Calculated properties

compound & case & functional & remark & result \\
\hline
gaseous SiHClBr2 & name: dibromochlorosilane & G0W0@ωB97X-D3(BJ)//ωB97X-D3(BJ) & - & binding energy of occupied level 7 (counted from the highest, with levels of like energy grouped) 18.1 eV \\
gaseous BEtCl & name: chloro(ethyl)boron & G0W0@ωB97X-D3(BJ)//ωB97X-D3(BJ) & not checked against measurements & binding energy of occupied level 7 (counted from the highest, with levels of like energy grouped) 13.1 eV; binding energy of occupied level 8 (counted from the highest, with levels of like energy grouped) 13.6 eV; binding energy of occupied level 9 (counted from the highest, with levels of like energy grouped) 13.9 eV; binding energy of occupied level 10 (counted from the highest, with levels of like energy grouped) 15.0 eV; binding energy of occupied level 11 (counted from the highest, with levels of like energy grouped) 15.8 eV; binding energy of occupied level 12 (counted from the highest, with levels of like energy grouped) 16.4 eV \\
gaseous BOF2 & name: difluorooxoboron & G0W0@ωB97X-D3(BJ)//ωB97X-D3(BJ) & not checked against measurements & binding energy of occupied level 7 (counted from the highest, with levels of like energy grouped) 16.9 eV; binding energy of occupied level 8 (counted from the highest, with levels of like energy grouped) 18.4 eV; binding energy of occupied level 9 (counted from the highest, with levels of like energy grouped) 18.8 eV; binding energy of occupied level 10 (counted from the highest, with levels of like energy grouped) 19.6 eV; binding energy of occupied level 11 (counted from the highest, with levels of like energy grouped) 20.0 eV; binding energy of occupied level 12 (counted from the highest, with levels of like energy grouped) 20.8 eV \\
gaseous SiH3(iPr) & name: isopropylsilane & G0W0@ωB97X-D3(BJ)//ωB97X-D3(BJ) & - & binding energy of occupied level 7 (counted from the highest, with levels of like energy grouped) 15.0 eV; binding energy of occupied level 8 (counted from the highest, with levels of like energy grouped) 15.7 eV; binding energy of occupied level 9 (counted from the highest, with levels of like energy grouped) 17.6 eV; binding energy of occupied level 10 (counted from the highest, with levels of like energy grouped) 19.7 eV \\
gaseous AsOCl3 & name: trichlorooxoarsenic & G0W0@ωB97X-D3(BJ)//ωB97X-D3(BJ) & - & binding energy of occupied level 7 (counted from the highest, with levels of like energy grouped) 16.0 eV \\
gaseous Ge(NH2) & name: amidogermanium & G0W0@ωB97X-D3(BJ)//ωB97X-D3(BJ) & not checked against measurements & binding energy of occupied level 7 (counted from the highest, with levels of like energy grouped) 16.9 eV; binding energy of occupied level 8 (counted from the highest, with levels of like energy grouped) 26.5 eV \\
gaseous ZrF(NH2) & name: amidofluorozirconium & G0W0@ωB97X-D3(BJ)//ωB97X-D3(BJ) & not checked against measurements; a ground state's spin is unsure & binding energy of occupied level 7 (counted from the highest, with levels of like energy grouped) 16.3 eV; binding energy of occupied level 8 (counted from the highest, with levels of like energy grouped) 25.8 eV; binding energy of occupied level 9 (counted from the highest, with levels of like energy grouped) 33.8 eV; binding energy of occupied level 10 (counted from the highest, with levels of like energy grouped) 36.2 eV; binding energy of occupied level 11 (counted from the highest, with levels of like energy grouped) 37.3 eV; binding energy of occupied level 12 (counted from the highest, with levels of like energy grouped) 38.0 eV \\
gaseous CN & name: cyano radical & G0W0@ωB97X-D3(BJ)//ωB97X-D3(BJ) & not checked against measurements & binding energy of occupied level 7 (counted from the highest, with levels of like energy grouped) 30.0 eV \\
gaseous Ir(OMe)2 & name: dimethoxoiridium & G0W0@ωB97X-D3(BJ)//ωB97X-D3(BJ) & not checked against measurements; a ground state's spin is unsure & binding energy of occupied level 7 (counted from the highest, with levels of like energy grouped) 11.8 eV; binding energy of occupied level 8 (counted from the highest, with levels of like energy grouped) 12.3 eV; binding energy of occupied level 9 (counted from the highest, with levels of like energy grouped) 12.6 eV; binding energy of occupied level 10 (counted from the highest, with levels of like energy grouped) 15.7 eV; binding energy of occupied level 11 (counted from the highest, with levels of like energy grouped) 16.0 eV; binding energy of occupied level 12 (counted from the highest, with levels of like energy grouped) 16.2 eV \\
gaseous AlMeCl & name: chloro(methyl)aluminium & G0W0@ωB97X-D3(BJ)//ωB97X-D3(BJ) & not checked against measurements & binding energy of occupied level 7 (counted from the highest, with levels of like energy grouped) 14.5 eV; binding energy of occupied level 8 (counted from the highest, with levels of like energy grouped) 22.4 eV; binding energy of occupied level 9 (counted from the highest, with levels of like energy grouped) 24.6 eV \\
gaseous PbMe & name: methyllead & G0W0@ωB97X-D3(BJ)//ωB97X-D3(BJ) & not checked against measurements & binding energy of occupied level 7 (counted from the highest, with levels of like energy grouped) 21.7 eV \\
gaseous Mo(NtBu)H & name: (tert-butylimido)hydridomolybdenum & G0W0@ωB97X-D3(BJ)//ωB97X-D3(BJ) & not checked against measurements & binding energy of occupied level 7 (counted from the highest, with levels of like energy grouped) 10.2 eV; binding energy of occupied level 8 (counted from the highest, with levels of like energy grouped) 10.4 eV; binding energy of occupied level 9 (counted from the highest, with levels of like energy grouped) 10.8 eV; binding energy of occupied level 10 (counted from the highest, with levels of like energy grouped) 12.4 eV; binding energy of occupied level 11 (counted from the highest, with levels of like energy grouped) 12.7 eV; binding energy of occupied level 12 (counted from the highest, with levels of like energy grouped) 13.2 eV \\
gaseous Ir(SiH3)(CO) & name: carbonyl(silyl)iridium & G0W0@ωB97X-D3(BJ)//ωB97X-D3(BJ) & not checked against measurements & binding energy of occupied level 7 (counted from the highest, with levels of like energy grouped) 12.6 eV; binding energy of occupied level 8 (counted from the highest, with levels of like energy grouped) 15.5 eV; binding energy of occupied level 9 (counted from the highest, with levels of like energy grouped) 16.2 eV; binding energy of occupied level 10 (counted from the highest, with levels of like energy grouped) 17.7 eV; binding energy of occupied level 11 (counted from the highest, with levels of like energy grouped) 19.1 eV; binding energy of occupied level 12 (counted from the highest, with levels of like energy grouped) 34.2 eV \\
gaseous SeI & name: selenium monoiodide & G0W0@ωB97X-D3(BJ)//ωB97X-D3(BJ) & not checked against measurements & binding energy of occupied level 7 (counted from the highest, with levels of like energy grouped) 12.4 eV; binding energy of occupied level 8 (counted from the highest, with levels of like energy grouped) 12.7 eV; binding energy of occupied level 9 (counted from the highest, with levels of like energy grouped) 19.6 eV; binding energy of occupied level 10 (counted from the highest, with levels of like energy grouped) 20.4 eV; binding energy of occupied level 11 (counted from the highest, with levels of like energy grouped) 23.1 eV; binding energy of occupied level 12 (counted from the highest, with levels of like energy grouped) 23.6 eV \\
gaseous MoO2MeCl & name: chloro(methyl)dioxomolybdenum & G0W0@ωB97X-D3(BJ)//ωB97X-D3(BJ) & not checked against measurements & binding energy of occupied level 7 (counted from the highest, with levels of like energy grouped) 13.9 eV; binding energy of occupied level 8 (counted from the highest, with levels of like energy grouped) 14.3 eV; binding energy of occupied level 9 (counted from the highest, with levels of like energy grouped) 14.8 eV; binding energy of occupied level 10 (counted from the highest, with levels of like energy grouped) 15.1 eV; binding energy of occupied level 11 (counted from the highest, with levels of like energy grouped) 15.2 eV; binding energy of occupied level 12 (counted from the highest, with levels of like energy grouped) 15.4 eV \\
gaseous NiCl2(PH3) & name: dichloro(phosphine)nickel & G0W0@ωB97X-D3(BJ)//ωB97X-D3(BJ) & not checked against measurements & binding energy of occupied level 7 (counted from the highest, with levels of like energy grouped) 11.4 eV; binding energy of occupied level 8 (counted from the highest, with levels of like energy grouped) 11.4 eV; binding energy of occupied level 9 (counted from the highest, with levels of like energy grouped) 11.6 eV; binding energy of occupied level 10 (counted from the highest, with levels of like energy grouped) 11.7 eV; binding energy of occupied level 11 (counted from the highest, with levels of like energy grouped) 12.0 eV; binding energy of occupied level 12 (counted from the highest, with levels of like energy grouped) 12.7 eV \\